Simulation summary

PET-MAD-S 1.6 (machine-learned potential) gives the (010) surface of PtPdSi2 (Pmc21) (12.0 Å film) a specific surface energy of 2.03 J m-2. r2SCAN predicts that AsIn2P (001) (No. 198) (11.1 Å thick layer) has a specific surface energy of 0.52 J m-2. LDA predicts that the (001) surface of rock-salt InN (Fm-3m) (4.7 Å film) (remark: doubtful: it includes the strain energy of another functional's geometry) has a specific surface energy of 1.06 J m-2. r2SCAN gives the (100) surface of Ba4Sr (I4/m) (16.2 Å film) (remark: doubtful: it includes the strain energy of another functional's geometry) a specific surface energy of 0.35 J m-2.